Calculated properties

compound, symmetry, functional, result
C2SiTi3 MAX phase, -, anisotropic Eliashberg theory in PBEsol, critical temperature within the anisotropic Migdal–Eliashberg formalism 0.0 K
IO5TaW, "Cm, No. 8", r2SCAN+rVV10, net spin moment 0.0 μB/atom